DFT results

Task: estimate the transition-state theory on HSE06-D3(BJ)//r²SCAN+rVV10 result for the reaction SiH4(g) → SiH3* + H* (dissociative adsorption) at neighbouring atoms of two dimers in one row (bare Ge and bare Ge) on clean Si(001)-(2×1) (cell cross-section 2.36 nm² parallel to the surface) (remark: r2SCAN+rVV10 missed its lab check on barriers; a state with two lone dangling bonds may have a lower, spin-polarized form).
Answer: log₁₀ of the rate of crossing the barrier from the gas, per free site, in s⁻¹, at p = 1 Torr and T = 400 °C 1.4, log₁₀ of the rate of crossing the barrier from the gas, per free site, in s⁻¹, at p = 1 Torr and T = 600 °C 1.8, log₁₀ of the rate of crossing the barrier from the gas, per free site, in s⁻¹, at p = 1 Torr and T = 800 °C 2.1, log₁₀ of the rate of crossing the barrier from the gas, per free site, in s⁻¹, at p = 1 Torr and T = 1000 °C 2.4, log10(k/s⁻¹) from the adsorbed state at 400 °C 7.3 and log10(k/s⁻¹) from the adsorbed state at 600 °C 8.4

Task: estimate the transition-state theory on r²SCAN+rVV10 result for the reaction Hf-O-H* + TiCl4 → Hf-O-TiCl3* + HCl (next cycle's ligand exchange; following O-H* + HfCl4 → O-HfCl3* + HCl and then O-HfCl3* + H2O → O-HfCl2(OH)* + HCl and then O-HfCl2(OH)* + H2O → O-HfCl(OH)2* + HCl and then O-HfCl(OH)2* + H2O → O-Hf(OH)3* + HCl; the grafted Hf is bonded to one O and one OH of the surface) on OH-terminated α-cristobalite SiO2(101), 4.9 single SiOH/nm² (cell cross-section 1.63 nm² parallel to the surface) (remark: this method missed its lab check on barriers; a lower path may exist; other bonds change too; the products lie above the transition state).
Answer: log₁₀ of the rate of crossing the barrier from the gas, per free site, in s⁻¹, at p = 1 Torr and T = 400 °C 4.0

Task: estimate the transition-state theory on RPBE//r²SCAN+rVV10 result for the reaction GeH4(g) → GeH3* + H* (dissociative adsorption) at the two atoms of one dimer (bare Si and bare Si) on Si(001)-(2×1):H surface, apart from the reacting sites (cell cross-section 2.36 nm² parallel to the surface) (remark: r2SCAN+rVV10 missed its lab check on barriers).
Answer: log₁₀ of the rate of crossing the barrier from the gas, per free site, in s⁻¹, at p = 1 Torr and T = 400 °C -0.5, log₁₀ of the rate of crossing the barrier from the gas, per free site, in s⁻¹, at p = 1 Torr and T = 600 °C 0.3, log₁₀ of the rate of crossing the barrier from the gas, per free site, in s⁻¹, at p = 1 Torr and T = 800 °C 0.9 and log₁₀ of the rate of crossing the barrier from the gas, per free site, in s⁻¹, at p = 1 Torr and T = 1000 °C 1.3

Q: What does transition-state theory on rev-vdW-DF2//r²SCAN+rVV10 give for the reaction N-SiH2I* + NH3 → N-SiH2(NH2)* + HI (co-reactant's ligand exchange; following N-H* + SiH2I2 → N-SiH2I* + HI; the grafted Si is bonded to one NH of the surface) on β-Si3N4 (0001) surface with NH2 and NH densities of 6.0 and 6.0 nm⁻², respectively (cell cross-section 1.50 nm² parallel to the surface) (remark: r2SCAN+rVV10 missed its lab check on barriers; the products lie above the transition state)?
A: The log₁₀ of the rate of crossing the barrier from the gas, per free site, in s⁻¹, at p = 1 Torr and T = 100 °C is -0.7, the log₁₀ of the rate of crossing the barrier from the gas, per free site, in s⁻¹, at p = 1 Torr and T = 200 °C is -0.1, the log₁₀ of the rate of crossing the barrier from the gas, per free site, in s⁻¹, at p = 1 Torr and T = 300 °C is 0.3, the log₁₀ of the rate of crossing the barrier from the gas, per free site, in s⁻¹, at p = 1 Torr and T = 400 °C is 0.6, the log10(k/s⁻¹) from the adsorbed state at 100 °C is 5.6 and the log10(k/s⁻¹) from the adsorbed state at 200 °C is 6.8.